Simulation summary

HSE06+D3(BJ) run on trigonal Hf2S2Se4Sn (P3m1), +1.5% biaxial strain in the (0001) plane finished: calculated band gap = 1.10 eV
r2SCAN+D3(BJ) run on monoclinic ordered SnS1.5Te0.25Se0.25 (Pm) finished: calculated band gap = 0.00 eV